TaN in #225, in tension along [100], other stresses relaxed / r2SCAN (remark: in r2SCAN the structure is unstable, or nearly so, even before it's strained) / ε<sub>trans</sub> along [010] at ε<sub>axial</sub> = +12.5%: -2.2 % / ε<sub>trans</sub> along [010] at ε<sub>axial</sub> = +13.8%: -2.4 % / ε<sub>trans</sub> along [010] at ε<sub>axial</sub> = +15%: -2.6 %